Simulation summary

(101) surface of α-cristobalite SiO2 with 4.9 Q³ silanols/nm², band of the Si-O stretch of OH bonded to Hf and Si (one mode per cell) at the reacting site before the step O-Hf(NEtMe)(OH)2* + H2O → O-Hf(OH)3* + HNEtMe (earlier: Hf(NEtMe)4 binds at O-H and loses NEtMe as HNEtMe, then H2O replaces the grafted group's NEtMe with OH, releasing HNEtMe (twice)), 1.6 nm² supercell / GGA-PBEsol (remark: such values missed their lab check in r2SCAN+rVV10) / harmonic wavenumber: 838 cm-1